First-principles data

Calculations on WC in P-6m2 (WC-type, uniaxial tension along [10-11], other stress components relaxed) with r2SCAN meta-GGA yield a transverse strain perpendicular to the loading direction and to [-12-10] at 1% tensile strain of -0.2 %, a transverse strain perpendicular to the loading direction and to [-12-10] at 2.5% tensile strain of -0.4 %, a transverse strain perpendicular to the loading direction and to [-12-10] at 5% tensile strain of -0.8 %, a transverse strain perpendicular to the loading direction and to [-12-10] at 7.5% tensile strain of -1.3 %, a transverse strain perpendicular to the loading direction and to [-12-10] at 10% tensile strain of -1.9 % and a transverse strain perpendicular to the loading direction and to [-12-10] at 12.5% tensile strain of -2.7 %.

Calculations on the reaction Ni(acac)2* → Ni(acac)* + acac* on Al/Ni-terminated NiAl(110) precovered with 4.9 C2H5 per nm² (1.64 nm² cell, acac: acetylacetonate) with RPBE//rev-vdW-DF2 (remark: the layer rearranges into a higher form than its reference, and a lower one may exist; getting through the layer probably has a higher barrier; DFT didn't follow the whole path) yield an ETS − E(gas-phase reactant) of 2.91 eV.

With r²SCAN+rVV10//rev-vdW-DF2, we obtain for the reaction Rh(PF3)* → Rh* + PF3* on Si-terminated MnP-type RhSi(011) (axes b < a < c) precovered with 15.2 Si per nm² (surface cell area 1.58 nm²) (remark: this method puts whole depositions too far uphill) a reaction energy at infinite separation of the adsorbed species of 1.70 eV.

With r2SCAN meta-GGA, we obtain for crystalline InGaZnO4 (R3m) containing 7.7×10²⁰ cm⁻³ of substitutional La on 6.25% of the Zn positions (gallium and zinc occupying different crystal layers, neutral dopant superlattice, r2SCAN cell parameters of the undoped host, SOC excluded) (remark: not checked against measurements) a penetration of the Fermi level into the rigid conduction band of the undoped host filled with as many electrons of 1.000 eV and an electronic density of states at EF from the undoped band structure, rigidly filled with the same number of conduction electrons of 1.5e+21 per eV per cm³.

With ωB97M-V//PBE0-D3(BJ), we obtain for the gas-phase reaction Co(Me-amd)3 → Co(Me-amd)2 + Me-amd (Me-amd: N,N'-dimethylacetamidinato) (remark: not checked against measurements; the functionals disagree widely; a ground state's spin is unsure) a Gibbs free energy change of the reaction at 700 K and 1 bar of 2 kJ/mol.

With DFT (PBEsol), we obtain for P42/nmc tetragonal Hf0.5Zr0.5O2 containing 3.12% barium and 6.25% tantalum on the metal sites (zero stress, one Zr15Hf14Ta2BaO64 special quasirandom structure (SQS)) (remark: the same calculation in r2SCAN+rVV10 missed its lab check; the tetragonal cell is distorted, and is tetragonal only on average) an average clamped static dielectric constant of 39.6, a smallest principal component of the clamped static dielectric tensor of 21.3, an intermediate principal value of the clamped static dielectric tensor of 43.9 and a highest principal component of the static clamped-strain permittivity of 53.5.

With rev-vdW-DF2//r²SCAN+rVV10, we obtain for the reaction O-AlMe2* + O3 → O-AlMe(OOOMe)* (oxidant's insertion; following O-H* + AlMe3 → O-AlMe2* + CH4; the grafted Al is bonded to one O and one OH of the surface) on α-cristobalite SiO2(101) with 4.9 single Si-OH groups per nm² (1.63 nm² surface cell) (remark: not checked against measurements; a barrierless path may exist; a lower path may exist; one determinant describes ozone poorly) a saddle-point energy relative to the separated reactants of -0.59 eV and an Ea,rev of 2.41 eV.

With HSE06 hybrid DFT, we obtain for a tungsten-for-germanium substitution (W_Ge) in α-quartz GeO2 in P3121 (chemical potentials referenced to the elemental phases) (remark: a hybrid suits this metal reservoir poorly; not checked against measurements) an E_form (EF at midgap) of -0.63 eV.

With PBEsol ΔSCF on r²SCAN+rVV10 geometries, we obtain for a Ta atom (in Br5Ta; bonded to 5 Br, and to O of the surface) of reacted TaBr5 (turned into Br5HOTa (with OH from the slab, with no bond to the surface)) on hydroxylated α-Al2O3(0001) termination with 15.3 μ-OH/nm² (adsorbed at a surface density of 0.73 × 10¹⁴ per cm²) (remark: not checked against measurements; other products may be lower; less sure, as electrons probably drifted into a level that the hole pulls down; less sure for a transition metal in a compound) a Ta 4f7/2 core-level shift with respect to Ta bound to 5 Br atoms in gaseous TaBr5 of -2.58 eV.

With optB88-vdW on rev-vdW-DF2 geometries, we obtain for an ordered monolayer of the carboxylic acid C12H24O3 (R-COOH → RCOO* + ½ H2, R = 11-hydroxyundecyl) on bare (111)-oriented rhodium surface (areal density 4.6 nm⁻², 2-molecule supercell) (remark: this kind of calculation missed its lab check; such changes were mostly too negative; noisy by about 0.05 eV) a work function difference (coated minus uncoated) of -2.14 eV.

Calculations on the aqueous cleavage of the In-O bond of In(OH)2(H2O)-OIn(OH)2(H2O) (a cluster model of In2O3) by HF2⁻ with NH4⁺ (3 further explicit waters, etchant at 1 mol/L, its parts already together, a path on which the metal first binds the new group) with ωB97M-V/C-PCM//B3LYP-D4 (remark: this method missed its lab check; the metal has fewer neighbors than in many solids, so may react far more easily than its film; the metal may hold too few waters; ωB97M-V's barriers on metals are below measured ones; forms with a further bridge, which can be much lower, were left out) yield a Gibbs free energy barrier at 25 °C (largest rise from the reactants or any preceding minimum, including off-path minima) of 64.7 kJ/mol and a lg(k/s⁻¹) per bond from Eyring theory at 25 °C and c(preassociated etchant) = 1 mol/L of 1.5.

Calculations on the gas-phase reaction CpRh(CO)2 + HBr → RhBr(CO)2 + C5H6 with PW6B95-D3(BJ)//ωB97X-D3(BJ) (remark: the same calculation in ωB97M-V missed its lab check on transition metals' reaction enthalpies) yield an enthalpy of reaction at 298 K of 81.0 kJ/mol.

Calculations on the dissociation of adsorbed HCOOH into adsorbed HCOO and H on F-precovered Ir(211) (12.8 F atoms per nm²) (surface cell area 1.09 nm²) with r²SCAN+rVV10//rev-vdW-DF2 (remark: the same calculation in rev-vdW-DF2 missed its lab check on clean surfaces' barriers; the barrier may be too high, as the path starts above the reactants' lowest state; the layer rearranges into a higher form than its reference, and a lower one may exist) yield a forward activation barrier from the adsorbed reactant of 1.57 eV, an Ea of the reverse step, with the products adsorbed apart as the reference of 1.24 eV, an ETS − E(gas-phase reactant) of 0.21 eV and a transition-state destabilisation relative to the clean surface, both energies referenced to the gas (positive = less stable) of 1.28 eV.

With HSE06 on r²SCAN+rVV10 geometries, we obtain for monolayer GaInSeTe2 in the α-In2Se3 structure (bottom to top: Te-Ga-Se-In-Te) (top-tetrahedral reversed form strained to the lattice of the bottom-tetrahedral polar form) (remark: not checked against measurements; the reversed form is unstable) a theoretical VBM–CBM gap of 1.4 eV.

With RPBE on rescaled PBEsol geometries, we obtain for a foreign Ru atom on the (110) crystal face of W in Im-3m (surface: vicinal (5 4 -1) (no reconstruction), step-edge direction: [1-11], terrace width: 11.6 Å, coverage: 1 Ru per 8.2 Å of step, Ru site: terrace adatom) an atomic magnetic moment of ruthenium of 0.0 μ_B.

Calculations on the recoil ejection of O from the surface of fluorinated bixbyite In2O3(111), with 3.4 bridging F per nm² (kick 50° from the outward normal at a random open azimuth to the O atom, which has 3 O-In bonds to the surface and lies 0.63 Å below the highest atom, 1.78 nm² cell at 0 K, one trajectory after a recoil of 7.463 eV) with r²SCAN molecular dynamics yield a maximum restoring force F_max on O of 2.23 eV/Å, an upward displacement of the O atom at maximum force of 1.46 Å, a polar ejection angle θ as the O clears the surface of 61 degrees, an E_kin,∥(O) on clearing the surface of 0.41 eV, an instantaneous kinetic energy of the substrate atoms as the O breaks clear of 0.71 eV and a largest slab-atom displacement at the moment the ejected O comes clear of 0.49 Å.

With r²SCAN on HSE06 geometries, we obtain for the strontium-vacancy pair (Sr_Zr–V_O) in monoclinic ZrO2 (charge -1, spin 1/2, on the O site with 3 Zr at a mean 2.09 Å, about C1 symmetry, nucleus: O with 4 Zr at 2.10 to 2.28 Å, 5.54 Å from the atom with the most spin) (remark: in a test radical the isotropic part was over 25% off the all-electron value) a ¹⁷O Fermi contact term of -8.45 MHz and an anisotropic ¹⁷O hyperfine coupling constant b (A∥ = a + 2b) of -1.62 MHz.

With harmonic transition-state theory on RPBE//rev-vdW-DF2, we obtain for the reaction Al(CH3)2* + MoO2I2* → Al(CH3)2I* + MoO2I* on Mo(111) (remark: a bond is so stretched that an adsorbate may be little more than its pieces; the barrier may be far too high, as the path may not begin at the reactant's lowest pose; the path's real top is probably higher; only an estimate, as no saddle converged) a log10 of the site-normalized forward rate constant in s⁻¹ at unit coverages, 200 °C of -5.7, a log10 of the site-normalized forward rate constant in s⁻¹ at unit coverages, 300 °C of -2.6 and a log10 of the site-normalized forward rate constant in s⁻¹ at unit coverages, 400 °C of -0.4.

With TASK on r²SCAN+rVV10 geometries, we obtain for 2H-MoSe2 (P63/mmc) with Re on 4.17% of the Mo sites (6.7×10²⁰ cm⁻³) (bulk layered crystal, periodic array of neutral dopants, at the undoped r2SCAN+rVV10 lattice, no spin-orbit coupling) (remark: the same calculation in HSE06 missed its lab check; the sampled k-points may miss some valleys) an electron effective mass from the plasma frequency (undoped host in jellium, same n) of 0.746 m₀ and an unscreened ωp of the jellium-compensated pristine host at equal electron concentration of 1.12 eV.

Calculations on interstitial H in non-crystalline In-Sn oxide of metal ratio In:Sn = 9:1 (averaged over sites) with DD-PBE0 + transition-state theory with r²SCAN prefactors (remark: a learned potential made the glass; not checked against measurements) yield a log10(k/s⁻¹) for the lowest-barrier proton transfer between O atoms at 100 °C, q = +1 of 6.1, a log10(k/s⁻¹) for the lowest-barrier proton transfer between O atoms at 250 °C, q = +1 of 8.0 and a log10(k/s⁻¹) for the lowest-barrier proton transfer between O atoms at 400 °C, q = +1 of 9.1.

Calculations on the reaction SiH3* → SiH2* + H* (further dissociation; following SiH3(NiPr2) → SiH3* + NiPr2*; the grafted Si is bonded to one O of the surface) on bare (-111) surface of monoclinic HfO2 (1.31 nm² supercell) with r²SCAN+rVV10 yield a ZPVE correction to the barrier of -0.02 eV and a zero-point correction to the reaction energy of -0.01 eV.

With B3LYP-D4/C-PCM with no outer waters, we obtain for [MoO(C2H6O7P2)(OH)(H2O)2] in water (distorted octahedral, doublet, ligand bound by 2 phosphoryl O, protonated at alcohol O and phosphoryl O ×2; ligand, in any protonation state: 1-hydroxyethane-1,1-diphosphonate) a shortest Mo–O(phosphoryl) bond length of 1.993 Å, a longest Mo–phosphoryl O bond length of 2.155 Å, a d(Mo–O_oxo) of 1.677 Å, a Mo–O(hydroxo) bond length of 1.944 Å, a shortest bond distance between molybdenum and an aqua ligand of 2.152 Å and a maximum Mo–O distance to coordinated water of 2.190 Å.

With r2SCAN meta-GGA, we obtain for an O atom (neighbours Zn at 1.90 Å (which has 4 O), In at 2.15 Å (5 O), Zn at 2.17 Å (4 O), In at 2.20 Å (5 O); 2.13 Å from the defect) at an O vacancy holding one H (charge +1; as H on metal; the missing O was bonded to 2 In and 2 Zn; nearest metals Zn at 1.5 Å, In at 2.2 Å, In at 2.3 Å, Zn at 2.3 Å and Zn at 3.4 Å) in amorphous mixed oxide of indium, gallium and zinc in the atomic proportions 3:1:1 (remark: not checked against measurements; a learned potential made the glass; without the cell's charged background, about 0.2 eV higher per unit of positive charge; with the core hole its sign may differ) an initial-state contribution to the O 1s binding energy shift from the average over O atoms in the defect-free film of -0.54 eV and an initial-state chemical shift of the O 1s XPS binding energy from the same atom's defect-free value of -1.02 eV.

Calculations on gaseous ScF3 (name: scandium trifluoride) with binary-encounter-Bethe (BEB) theory on G0W0 levels//ωB97X-D3(BJ) (remark: not checked against measurements) yield a rate coefficient for ionization by electron impact (Maxwell–Boltzmann distribution, k_BT_e = 2 eV) of 2.6e-17 m³/s, a rate coefficient for ionization by electron impact (Maxwell–Boltzmann distribution, k_BT_e = 3 eV) of 4.2e-16 m³/s, a rate coefficient for ionization by electron impact (Maxwell–Boltzmann distribution, k_BT_e = 5 eV) of 4.3e-15 m³/s and a rate coefficient for ionization by electron impact (Maxwell–Boltzmann distribution, k_BT_e = 10 eV) of 3.1e-14 m³/s.